Relaxed structures from a DFT study of randomly placed Sn atoms on Al sites in Al (Fm-3m); 12.0 per 100 lattice sites

They can include metastable forms, forms that only their symmetry keeps from distorting, and reference structures, such as a clean host or a free molecule. Many lattices were held, and may come from another functional. Learned potentials proposed many of the starting structures, and made any amorphous part.

A periodic cell (183 Al and 25 Sn atoms), relaxed in PBEsol with the lattice free:
208
Lattice="4.0986 -10.2831 10.3083 4.1804 -8.2516 -12.4281 14.495 6.1862 -0.0439" pbc="T T T"
Al 6.153 -8.231 -10.429
Sn 8.353 -6.29 -10.365
Al 18.604 -4.151 -10.423
Al 10.264 -4.084 -10.412
Al 12.404 -6.278 -10.35
Al 14.609 -4.241 -10.273
Al 16.529 -2.092 -10.282
Sn 6.244 -10.366 -8.48
Al 18.544 -6.275 -8.357
Al 16.582 -0.016 -8.387
Al 10.404 -10.35 -8.3
Al 4.038 -8.251 -8.313
Al 8.45 -8.336 -8.256
Al 12.469 -8.269 -8.291
Al 10.431 -6.282 -8.253
Sn 12.459 -4.176 -8.272
Al 16.61 -4.173 -8.305
Al 14.624 -2.041 -8.257
Al 14.598 -6.267 -8.242
Al 6.199 -6.21 -8.204
Al 8.346 -4.096 -8.197
Al 10.399 -12.372 -6.264
Al 12.441 -10.289 -6.3
Al 10.441 -8.28 -6.256
Al 14.489 -8.277 -6.271
Al 18.545 -8.285 -6.306
Al 4.079 -6.219 -6.258
Al 8.425 -6.185 -6.325
Al 6.167 -4.054 -6.306
Al 14.533 -0.044 -6.286
Sn 6.25 -12.429 -6.201
Al 8.494 -10.343 -6.158
Sn 6.232 -8.372 -6.204
Al 12.468 -6.28 -6.205
Al 16.574 -6.227 -6.234
Al 18.476 -4.155 -6.209
Al 10.372 -4.144 -6.213
Al 14.638 -4.142 -6.222
Al 8.234 -2.067 -6.248
Al 12.569 -2.078 -6.227
Al 16.596 -2.043 -6.243
Al 8.318 -4.099 -4.36
Al 12.419 -12.293 -4.253
Al 16.503 -8.261 -4.285
Al 10.414 -6.251 -4.27
Al 14.469 -6.217 -4.256
Al 12.553 -4.159 -4.294
Al 10.497 -2.165 -4.282
Al 6.105 -1.987 -4.293
Al 10.4 -14.379 -4.194
Al 8.397 -12.408 -4.198
Al 16.429 -12.159 -4.181
Al 10.485 -10.283 -4.223
Al 14.419 -10.239 -4.222
Al 18.571 -10.16 -4.228
Al 8.478 -8.231 -4.18
Al 12.441 -8.247 -4.185
Al 20.697 -8.227 -4.167
Sn 6.245 -6.163 -4.177
Al 18.598 -6.22 -4.206
Al 16.534 -4.102 -4.196
Al 4.103 -4.044 -4.151
Al 14.562 -2.078 -4.219
Al 12.676 0.02 -4.234
Al 6.145 -10.348 -4.073
Al 16.561 -0.061 -4.147
Al 14.538 2.081 -4.132
Al 4.019 -8.307 -4.045
Al 18.577 -12.246 -2.325
Sn 10.512 0.091 -2.269
Al 10.245 -16.463 -2.197
Sn 16.588 -14.474 -2.216
Al 8.279 -14.285 -2.171
Al 12.454 -14.334 -2.223
Al 10.46 -12.314 -2.206
Al 14.362 -12.216 -2.2
Al 16.534 -10.142 -2.207
Sn 10.415 -4.268 -2.157
Al 12.592 -2.056 -2.187
Sn 8.206 -1.963 -2.205
Al 6.136 -12.429 -2.074
Sn 8.313 -10.294 -2.101
Sn 20.776 -10.312 -2.095
Al 12.389 -10.247 -2.114
Al 14.426 -8.303 -2.125
Al 6.186 -8.228 -2.072
Al 10.466 -8.167 -2.081
Al 18.631 -8.231 -2.101
Al 12.551 -6.251 -2.123
Al 3.981 -6.201 -2.085
Sn 16.52 -6.188 -2.104
Al 18.671 -4.154 -2.14
Al 2.089 -4.134 -2.078
Al 14.416 -4.102 -2.132
Al 16.445 -2.136 -2.13
Al 4.043 -2.037 -2.061
Al 14.556 -0.008 -2.123
Al 12.607 2.075 -2.142
Al 14.619 4.097 -2.107
Al 8.334 -6.35 -1.988
Al 6.04 -0.043 -2.031
Sn 6.13 -4.131 -1.937
Sn 10.32 -14.338 -0.061
Al 12.448 -12.262 -0.076
Sn 16.538 -12.184 -0.112
Al 0.116 -0.034 -0.051
Al 16.467 0.01 -0.065
Al 6.152 2.006 -0.11
Al 14.566 2.052 -0.052
Al 8.292 -16.528 0.045
Al 8.21 -12.324 0.029
Al 6.196 -10.316 0.022
Al 10.396 -10.277 -0.007
Al 14.387 -10.186 -0.041
Al 18.661 -10.19 -0.027
Al 16.534 -8.291 -0.025
Sn 4.074 -8.248 0.01
Al 12.39 -8.201 -0.014
Al 20.713 -8.152 0.011
Al 14.423 -6.192 0.019
Al 18.661 -6.127 -0.01
Al 12.523 -4.167 0.019
Al 16.441 -4.117 0.028
Al 2.068 -2.1 0.039
Al 14.469 -2.055 -0.03
Al 4.077 -0.085 -0.033
Al 12.582 0.083 -0.008
Sn 12.387 4.138 -0.022
Al 8.268 -8.216 0.079
Al 6.244 -6.222 0.093
Al 10.368 -6.24 0.075
Al 4.026 -4.151 0.081
Al 8.277 -4.226 0.147
Al 6.191 -2.01 0.103
Sn 10.429 -2.02 0.109
Al 8.168 0.057 0.087
Al 10.368 1.914 0.069
Al 14.487 -8.189 1.942
Al 18.577 -8.171 1.92
Al 16.55 -6.178 1.93
Al 8.254 -14.395 2.027
Al 6.198 -12.276 2.01
Al 10.348 -12.272 2.035
Al 14.358 -12.35 2
Al 8.284 -10.279 1.993
Al 12.365 -10.259 1.968
Al 16.637 -10.223 2.029
Al 10.317 -8.227 2.037
Al 12.403 -6.147 2.042
Al 2.018 -4.233 2.013
Al 6.196 -4.132 2.049
Al 14.45 -4.093 2.043
Al 4.213 -2.063 1.999
Al 16.461 -2.018 2.04
Al 14.479 0.011 2.026
Al 6.225 -8.248 2.092
Al 8.259 -6.195 2.089
Al 4.134 -6.117 2.084
Al 10.337 -4.177 2.082
Al 18.632 -4.142 2.05
Al 8.226 -2.086 2.12
Al 12.502 -2.016 2.093
Al 6.266 -0.077 2.12
Al 12.421 1.969 2.101
Al 10.327 0.05 2.15
Al 12.388 -8.177 3.939
Al 14.559 -6.197 3.924
Al 16.54 -4.085 3.898
Al 8.273 -12.262 4.017
Al 6.243 -10.301 4.031
Al 10.315 -10.29 3.984
Al 8.209 -8.251 4.021
Al 4.123 -8.15 3.997
Al 16.663 -8.168 4.038
Sn 20.65 -8.202 4.035
Al 10.265 -6.134 4.019
Al 18.553 -6.133 3.991
Al 12.354 -4.042 3.996
Al 14.482 -1.953 4.043
Al 16.558 0.003 4.006
Sn 14.534 -10.286 4.067
Al 6.233 -6.179 4.079
Al 4.26 -4.164 4.083
Al 8.241 -4.106 4.084
Al 10.317 -2.057 4.053
Al 12.378 -0.035 4.11
Al 12.304 -10.209 5.984
Al 14.541 -8.112 6.016
Al 8.123 -10.352 6.148
Al 4.26 -6.219 6.128
Al 16.602 -6.237 6.124
Al 8.203 -6.057 6.147
Al 10.251 -4.021 6.114
Sn 14.58 -3.999 6.109
Sn 18.605 -4.011 6.061
Al 12.298 -2.021 6.124
Al 16.567 -1.812 6.143
Al 6.188 -12.334 6.208
Sn 10.156 -8.258 6.175
Al 6.305 -8.16 6.152
Sn 12.375 -6.115 6.178
Al 12.345 -8.384 8.237
Al 4.174 -8.103 8.205
Al 14.562 -6.304 8.161
Al 10.182 -6.055 8.235
Al 16.591 -4.081 8.188
Al 6.205 -10.271 8.264
Al 8.127 -8.21 8.333

A periodic cell (183 Al and 25 Sn atoms), relaxed in PBEsol with the lattice free:
208
Lattice="4.0838 -8.2534 -12.3099 -12.4607 4.091 -8.2528 8.3313 12.4319 -4.0831" pbc="T T T"
Al -2.133 4.153 -22.626
Al -0.01 6.131 -22.573
Al -2.24 2.088 -20.656
Al -6.243 -1.925 -20.559
Al -4.178 4.129 -20.565
Al -0.07 4.183 -20.618
Al 1.98 6.198 -20.583
Al -4.169 0.005 -20.531
Al -2.119 6.115 -20.493
Al 6.146 6.232 -20.522
Al 0.02 8.288 -20.461
Sn -0.21 2.042 -18.606
Al 2.021 4.127 -18.604
Al -0.028 6.214 -18.569
Al -2.247 -0.092 -18.486
Al -6.24 0.002 -18.486
Al -4.168 2.032 -18.499
Al 4.231 2.164 -18.503
Al -2.27 4.163 -18.521
Al -4.18 6.195 -18.472
Sn 4.088 6.207 -18.475
Al -2.064 8.199 -18.513
Al 2.002 8.333 -18.465
Al 0.01 10.326 -18.475
Al -6.331 -4.146 -18.356
Al -8.272 -1.995 -18.414
Al -4.287 -2.021 -18.442
Al 6.234 4.152 -18.428
Al -4.261 -4.098 -16.486
Al -2.249 -2.083 -16.453
Al 1.999 -2.123 -16.468
Al -8.284 0.012 -16.467
Al -6.174 1.989 -16.456
Al 2.005 6.23 -16.46
Al -0.079 8.208 -16.496
Al -1.992 10.225 -16.469
Al 2.022 10.374 -16.484
Al -0.124 -4.163 -16.421
Al -6.291 -2.061 -16.41
Al -4.253 -0.038 -16.423
Al -0.219 -0.036 -16.438
Al 4.315 0.049 -16.392
Al -2.31 2.009 -16.381
Al 6.251 2.093 -16.403
Al -4.216 4.127 -16.43
Al 8.249 4.189 -16.446
Al -6.157 6.237 -16.421
Al 6.274 6.247 -16.366
Al -2.23 6.272 -16.432
Al -4.162 8.271 -16.419
Al 4.135 8.368 -16.423
Sn 2.168 2.116 -16.305
Sn -0.175 4.234 -16.349
Al 4.271 4.153 -16.34
Al 4.176 6.225 -14.486
Al 6.168 8.394 -14.464
Al -0.121 -6.154 -14.378
Al 1.983 -4.235 -14.405
Al -2.173 -4.145 -14.358
Al -4.228 -2.117 -14.413
Sn -0.084 -2.11 -14.356
Al 2.02 -0.075 -14.404
Al -10.203 -0.029 -14.428
Al -6.292 -0.044 -14.409
Al -2.283 -0.023 -14.4
Al -0.228 1.921 -14.394
Al -8.285 1.988 -14.375
Al -4.279 2.039 -14.364
Al -6.192 4.129 -14.36
Al -2.302 4.139 -14.357
Al 6.312 4.081 -14.4
Al 2.131 4.337 -14.372
Al -4.217 6.233 -14.392
Al 8.29 6.258 -14.417
Al -6.195 8.295 -14.372
Al -2.119 8.273 -14.404
Al -0.114 10.387 -14.394
Sn 4.115 -2.11 -14.342
Al 8.245 -2.02 -14.343
Al 6.26 0.022 -14.288
Al 4.364 2.046 -14.317
Al 8.247 2.022 -14.343
Sn 10.339 4.185 -14.274
Al -0.141 6.279 -14.293
Sn 2.003 8.289 -14.318
Al -4.081 10.224 -14.336
Al -2.039 12.386 -14.346
Al -0.133 4.147 -12.552
Al -2.203 2.043 -12.465
Sn 2.106 2.067 -12.464
Al 1.972 -6.092 -12.354
Al -8.356 -0.06 -12.351
Al -4.261 -0.068 -12.417
Al -6.313 2.006 -12.402
Al -10.31 2.073 -12.391
Al -8.227 4.064 -12.396
Al -4.256 4.177 -12.39
Al -6.243 6.225 -12.36
Al -2.242 6.229 -12.42
Al -0.219 8.39 -12.352
Al 4.246 8.412 -12.393
Al 2.01 10.497 -12.354
Al 4.118 -4.19 -12.252
Al -2.221 -2.037 -12.321
Al -0.144 -0.04 -12.329
Al 6.263 2.081 -12.254
Al 4.208 4.094 -12.329
Al 2.22 6.086 -12.301
Sn 6.173 6.164 -12.317
Al -4.168 8.271 -12.313
Al -2.143 10.365 -12.306
Al -4.083 12.394 -12.261
Al -0.051 12.38 -12.318
Al -2.022 14.334 -12.292
Al -0.044 -4.145 -12.239
Al 2.047 -2.083 -12.207
Al 6.288 -2.053 -12.226
Al 4.248 -0.009 -12.194
Al 8.29 4.053 -12.23
Al 10.471 6.257 -12.195
Sn 8.36 8.358 -12.247
Al -6.193 10.252 -12.216
Al -6.354 -0.098 -10.351
Al -8.304 1.955 -10.368
Al -10.293 4.005 -10.395
Al -6.282 4.174 -10.358
Al -2.267 4.197 -10.402
Al -4.246 6.208 -10.356
Sn -0.086 6.184 -10.369
Al 2.111 -4.16 -10.282
Al 4.172 -2.138 -10.319
Al -4.208 -1.994 -10.326
Al -0.05 -2.017 -10.331
Al -2.138 -0.121 -10.276
Al 2.065 -0.068 -10.288
Al 6.337 0.019 -10.278
Sn -4.229 2.023 -10.28
Sn -0.114 2.101 -10.32
Al -8.215 6.252 -10.288
Al -6.231 8.256 -10.276
Al -2.178 8.325 -10.261
Sn 2.152 8.363 -10.348
Al -4.165 10.349 -10.254
Al -0.072 10.369 -10.3
Al 4.134 10.489 -10.305
Al -2.061 12.383 -10.258
Al 4.203 2.119 -10.249
Al 2.225 4.149 -10.185
Al 6.232 4.069 -10.177
Al 8.382 6.027 -10.241
Al 6.048 8.296 -10.218
Al 1.991 12.342 -10.245
Al -0.002 14.392 -10.176
Al 4.154 6.133 -10.15
Al -4.2 -0.119 -8.26
Sn -12.318 4.158 -8.312
Al -4.288 4.231 -8.253
Al -2.303 6.148 -8.311
Al -4.25 8.204 -8.344
Sn 8.442 8.219 -8.324
Al -2.02 10.364 -8.312
Al 0.024 12.333 -8.264
Al 2.123 -2.069 -8.249
Al -2.111 -2.023 -8.215
Al 0.048 -0.056 -8.234
Sn 4.224 -0.007 -8.217
Al -6.384 1.917 -8.243
Al -2.09 1.998 -8.205
Sn -8.36 4.102 -8.209
Al 6.212 6.114 -8.248
Al -6.233 6.236 -8.231
Al 0.114 8.341 -8.197
Al 2.147 10.417 -8.157
Sn 6.192 10.475 -8.206
Al 2.126 2.07 -8.135
Al 4.199 4.105 -8.147
Al 2.186 6.221 -8.092
Al 4.129 8.239 -8.144
Al 4.089 12.485 -8.129
Sn -0.03 4.184 -8.009
Al -2.043 -0.001 -6.258
Al 0.079 -1.916 -6.184
Al 2.082 -0.027 -6.158
Al -0.065 1.93 -6.151
Sn -4.219 2.042 -6.23
Sn -1.998 8.137 -6.248
Al 4.27 2.144 -6.128
Al -6.297 4.173 -6.116
Al -2.197 4.191 -6.119
Al 2.214 4.176 -6.111
Al -4.274 6.144 -6.136
Al 4.168 6.141 -6.119
Al 2.159 8.309 -6.139
Al 8.448 10.348 -6.108
Al 4.096 10.395 -6.075
Al 6.188 12.53 -6.082
Al 0.188 6.257 -6.019
Sn 6.229 8.19 -6.026
Al -0.068 4.108 -4.239
Al -2.041 2.018 -4.097
Sn 2.115 2.094 -4.089
Al 4.264 4.21 -4.062
Al 2.208 6.181 -4.099
Al 6.214 10.359 -4.087
Al 0.015 0 -4.027
Al 4.107 8.265 -4.021
Al -0.022 2.192 -2.07
Al 2.205 4.181 -1.987

A periodic cell (183 Al and 25 Sn atoms), relaxed in PBEsol with the lattice free:
208
Lattice="0.0137 8.2692 12.3552 -0.0105 -12.4026 8.2359 16.5518 0.0181 0.0062" pbc="T T T"
Al 4.225 -0.03 0.064
Al 4.238 -2.065 2.039
Sn 12.399 -1.948 2.026
Al 16.523 -1.851 1.986
Sn 8.277 -1.972 2.089
Al 2.093 0.005 2.06
Al 6.197 0.066 2.074
Al 14.495 0.105 2.083
Al 10.351 0.164 2.065
Sn 0.077 -4.041 3.852
Al 2.233 -2.012 4.011
Al 6.261 -6.127 4.135
Al 4.177 -4.111 4.07
Al 14.438 -1.967 4.128
Al 0.018 0.029 4.091
Al 4.199 -0.005 4.102
Al 14.449 2.075 4.132
Al 10.342 -6.297 4.237
Al 12.452 -4.099 4.197
Al 6.15 -2.036 4.17
Al 8.29 0.122 4.168
Al 12.379 0.126 4.198
Al 2.079 1.997 4.184
Al 6.256 2.019 4.177
Al 10.342 2.088 4.164
Al 8.233 -4.154 4.258
Al 10.358 -1.974 4.263
Al 8.27 -6.291 6.135
Al 6.112 -4.102 6.097
Al 10.403 -4.127 6.082
Al 8.252 -1.96 6.082
Al 12.42 -2.043 6.139
Al 2.164 -0.037 6.067
Al 14.459 0.091 6.108
Al 4.241 1.984 6.106
Al 16.466 2.05 6.131
Al 1.963 4.079 6.109
Al 2.083 -8.414 6.165
Al 14.328 -8.392 6.175
Al 6.309 -8.308 6.243
Al 10.317 -8.335 6.177
Al 12.361 -6.234 6.228
Sn 0.118 -6.112 6.196
Al 4.136 -6.127 6.175
Al 2.283 -4.046 6.199
Sn 0.013 -2.052 6.232
Al 4.175 -2.003 6.18
Al 6.257 0.022 6.15
Al 10.284 0.071 6.15
Al 8.298 2.074 6.222
Al 12.385 2.181 6.158
Al 6.336 4.123 6.154
Al 10.318 4.126 6.229
Al 14.46 4.139 6.166
Al 14.339 -4.073 6.294
Al 4.13 -8.266 8.036
Al 10.357 -6.274 8.097
Al 6.132 -6.197 8.111
Sn 8.255 -4.087 8.102
Al 2.144 -10.43 8.248
Al 6.226 -10.4 8.193
Al 10.328 -10.353 8.209
Al 14.361 -10.413 8.242
Al 8.333 -8.343 8.179
Al 12.376 -8.348 8.219
Al 14.372 -6.165 8.207
Al 4.227 -4.072 8.186
Al 12.299 -4.06 8.178
Al 6.233 -1.957 8.155
Al 10.303 -2.016 8.186
Al 4.261 0.038 8.182
Al 8.302 0.019 8.205
Sn 12.392 0.059 8.203
Sn 2.059 1.957 8.196
Al 6.3 2.032 8.22
Al 14.468 2.197 8.187
Sn 4.224 4.183 8.225
Al 16.506 4.216 8.174
Al 16.489 -12.3 8.266
Sn 16.454 -8.353 8.253
Al 2.229 -6.082 8.262
Al 14.448 -2.123 8.345
Al 2.131 -1.973 8.25
Al 16.397 0.022 8.272
Al 10.275 2.166 8.255
Al 8.251 4.154 8.26
Al 12.375 4.158 8.262
Al 16.542 -4.116 8.36
Al 14.46 -4.158 10.25
Al 2.024 -4.114 10.224
Al 12.358 -2.12 10.226
Al 0.064 -2.027 10.229
Al 4.134 -10.492 10.332
Al 8.277 -10.374 10.293
Al 12.408 -10.349 10.303
Al 10.34 -8.461 10.298
Sn 2.216 -8.292 10.317
Sn 6.067 -8.317 10.291
Sn 12.322 -6.209 10.322
Al 16.411 -6.147 10.306
Al 4.235 -5.979 10.269
Al 10.327 -4.037 10.294
Sn 4.195 -2.026 10.349
Al 8.189 -1.989 10.289
Al 14.435 0.047 10.298
Al 6.304 0.098 10.287
Al 10.252 0.064 10.256
Al 8.278 2.098 10.27
Al 12.404 2.152 10.299
Al 6.296 4.13 10.328
Al 10.322 4.134 10.305
Al 14.397 4.215 10.302
Al 16.482 6.144 10.277
Al 8.27 6.206 10.31
Al 12.397 6.171 10.35
Al 16.53 -10.4 10.387
Al 14.423 -8.345 10.376
Sn 8.382 -6.249 10.38
Al 6.259 -4.115 10.367
Al 2.082 -0.022 10.449
Al 4.237 2.029 10.367
Sn 16.492 2.202 10.427
Al 2.112 4.331 10.391
Al 4.266 6.236 10.355
Al 10.321 6.245 12.21
Al 16.478 -4.13 12.343
Sn 14.389 -2.101 12.325
Al 16.509 -0.053 12.334
Al 12.361 0.116 12.29
Al 10.302 2.014 12.256
Al 6.269 2.12 12.346
Al 2.213 2.184 12.303
Al 8.269 4.105 12.276
Al 12.414 4.105 12.258
Al 4.256 4.179 12.303
Al 6.234 6.216 12.317
Al 14.539 6.261 12.29
Al 12.374 -8.323 12.398
Al 16.433 -8.317 12.385
Al 14.498 -6.217 12.415
Sn 2.075 -6.09 12.448
Al 4.252 -4.098 12.449
Al 1.976 -2.25 12.371
Al 6.323 -2.037 12.442
Sn 10.321 -2.02 12.401
Al 4.309 0.088 12.399
Al 8.226 0.096 12.354
Al 14.383 2.053 12.406
Al 8.336 -8.349 12.458
Al 6.168 -6.17 12.495
Al 12.355 -4.233 12.525
Al 8.217 -4.129 12.456
Al 0.058 4.306 12.452
Al 2.139 6.213 12.475
Al 4.185 -8.314 12.582
Al 10.326 -6.22 12.566
Al 0.013 2.085 14.19
Al 14.427 4.157 14.24
Sn 2.076 -0.02 14.305
Al 2.272 4.135 14.297
Al 12.41 -6.322 14.425
Al 16.452 -6.201 14.446
Al 14.496 -4.211 14.433
Al 4.239 -2.142 14.377
Al 6.284 0.007 14.392
Al 14.511 -0.041 14.382
Al 8.195 2.041 14.436
Al 12.378 1.954 14.35
Al 4.278 2.172 14.351
Sn 10.352 3.982 14.45
Al 6.242 4.135 14.405
Al 8.254 -6.213 14.457
Al 4.223 -6.095 14.483
Al 10.243 -4.183 14.484
Al 2.08 -4.072 14.549
Al 6.274 -4.126 14.478
Al 16.523 -2.155 14.475
Al 8.23 -2.057 14.505
Al 12.368 -1.971 14.493
Al 10.269 0.102 14.477
Al 1.986 -6.243 16.347
Al 16.44 -4.173 16.443
Al 14.483 -2.018 16.444
Sn 14.402 1.999 16.415
Al 2.196 2.131 16.405
Al 10.268 -6.279 16.508
Al 14.468 -6.268 16.481
Al 6.297 -6.129 16.503
Al 8.308 -4.155 16.515
Sn 12.385 -4.15 16.495
Al 4.235 -4.111 16.462
Al 6.304 -2.153 16.52
Al 2.051 -2.124 16.491
Al 10.237 -2.015 16.47
Al 0.031 -0.09 16.472
Al 12.305 -0.076 16.496
Sn 4.269 -0.016 16.53
Al 8.238 0.007 16.484
Sn 2.052 -4.231 18.513
Al 6.25 -4.149 18.548
Al 8.292 -2.077 18.526
Al 16.46 -2.092 18.455
Al 10.261 -4.117 18.557
Al 14.53 -4.135 18.569
Al 4.237 -2.156 18.594
Al 12.352 -2.046 18.561
Al 8.272 -4.061 20.534
Al 12.378 -4.075 20.486
